- in-plane diffusion of Re in the Σ3 (112)/[1-10] symmetric tilt GB of BCC W: RPBE (remark: the same calculation in r2SCAN missed its lab check) ΔE$_{seg}$ (reference: most stable solute site in bulk W, negative = segregation favored) -0.25 eV